DFT results

Task: estimate the r2SCAN+rVV10 shifted to the HSE06 gap result for AuCaScTe₃ in #63.
Answer: computed absorption edge offset above Eg 0.13 eV, absorption threshold for vertical transitions at α = 10 μm⁻¹ 1.99 eV, direct-transition absorption coefficient α(589 nm) 17 per μm and theoretical maximum power conversion efficiency of a 0.5 μm thick solar cell from direct absorption 24.9 %

Q: What does r²SCAN give for MnNi₅ in #189 (remark: metallic, and in good metals electrons carry most of the heat)?
A: The ratio of bulk modulus to shear modulus is 2.41, the longitudinal sound velocity is 5.86 km s⁻¹, the shear sound velocity is 3.03 km s⁻¹, the average sound speed v_avg is 3.39 km s⁻¹, the Debye characteristic temperature is 454 K and the minimum lattice thermal conductivity κ_min is 1.3 W/(m K).

Q: What does r2SCAN+rVV10 give for La₃Rb₃S₈U in #166?
A: The VB effective density of states at 300 K is 8.4e+19 cm⁻³, the VB1–VB2 splitting in the spin channel of the VBM is 0.30 eV and the absolute energy difference between the majority- and minority-spin VBMs is 1.70 eV.

Q: What does r²SCAN give for In₃Y₃Zn₂ in #63?
A: The occupation n_4d per Y atom is 2.1, the Y 4d-band center vs. EF (occupied states) is -1.77 eV, the occupation n_3d per Zn atom is 9.9, the Zn 3d-band center vs. EF (occupied states) is -7.44 eV, the occupation n_5s per In atom is 1.2 and the In 5s-band center vs. EF (occupied states) is -5.90 eV.

Q: What does r²SCAN give for YAuAl4Si2 in R-3m?
A: The unscreened plasma frequency is 4.16 eV, the Fermi velocity vF (rms) is 8.07 ×10⁵ m/s, the bulk resistivity × electron mean free path is 23.6 ×10⁻¹⁶ Ω m², the lowest Drude plasma frequency is 2.12 eV, the maximum plasma frequency is 4.87 eV and the ρλ product along the best axis is 17.2 ×10⁻¹⁶ Ω m².

Q: What does r²SCAN give for O₉Si₃SrZr in #188?
A: The computed bandgap energy is 5.36 eV.

Q: What does r²SCAN give for Ca2TiSn2O8 in C2/m?
A: The average partial charge on calcium by Bader partitioning is 1.63 e, the average partial charge on titanium by Bader partitioning is 2.37 e, the average partial charge on tin by Bader partitioning is 2.52 e and the average partial charge on oxygen by Bader partitioning is -1.33 e.

Q: What does r²SCAN give for BaGa₂Pd₃ in #191?
A: The average volume of barium atoms by Bader partitioning is 24.5 Å^3, the average volume of palladium atoms by Bader partitioning is 20.5 Å^3 and the average volume of gallium atoms by Bader partitioning is 14.8 Å^3.

Task: estimate the r²SCAN result for Ac₂Al₂Ge in #63.
Answer: occupation n_4s per Ge atom 1.3, Ge 4s-band center vs. EF (occupied states) -8.51 eV, occupation n_4p per Ge atom 2.9 and Ge 4p-band center vs. EF (occupied states) -2.36 eV

Q: What does r²SCAN give for Rh5IrIn6 in P2/m?
A: The ε2^inter(3 eV) is 10 and the ε2^inter(5 eV) is 8.1.

Task: estimate the r²SCAN result for Lu2CoAl3 in P63/mmc.
Answer: average volume per atom 17.7 Å³ per atom

Task: estimate the r²SCAN result for HfZrCSe in P-3m1.
Answer: occupation n_5d per Hf atom 3.0, occupation n_4d per Zr atom 2.9, Zr 4d-band center vs. EF (occupied states) -3.49 eV, occupation n_2p per C atom 3.3, C 2p-band center vs. EF (occupied states) -3.78 eV and occupation n_4p per Se atom 4.5

Task: estimate the r²SCAN result for FeMnP₂Zr in #119 (remark: metallic, and in good metals electrons carry most of the heat).
Answer: ratio of bulk modulus to shear modulus 1.73, longitudinal sound velocity 7.44 km s⁻¹, shear sound velocity 4.25 km s⁻¹, average sound speed v_avg 4.73 km s⁻¹, Debye characteristic temperature 600 K and minimum lattice thermal conductivity κ_min 1.6 W/(m K)

Task: estimate the r2SCAN+rVV10 result for Cs₂I₄Sn in #139.
Answer: average volume per atom 50.8 Å³ per atom

Task: estimate the r²SCAN result for AgScZn₄ in #191.
Answer: occupation n_3d per Sc atom 2.4, Sc 3d-band center vs. EF (occupied states) -1.75 eV, occupation n_4d per Ag atom 9.8, Ag 4d-band center vs. EF (occupied states) -5.22 eV, occupation n_3d per Zn atom 10 and Zn 3d-band center vs. EF (occupied states) -7.57 eV

Q: What does r2SCAN+rVV10 give for Ba₃Sb₃Ti in #64?
A: The net magnetization is 0.00 μB/atom.